First-principles data

Compound; Case; Theory; Remark; Relative energy with respect to the wurtzite phase [meV per formula unit]
layered hexagonal (held flat) BeO with Mg on 16.7% of the cation sites; stress-free, one quasi-random Be40Mg8O48 cell; HSE06 on r²SCAN+rVV10 geometries; not checked against measurements; 237.1
ZB AlN containing 12.5% lithium and 25% silicon (cation basis); stress-free, Al30Si12Li6N48 SQS supercell, one configuration; LDA; not checked against measurements; 75.9
sphalerite-type ZnO with S on 2.08% of the anion positions; σ = 0, Zn48O47S supercell; LDA; not checked against measurements; 12.0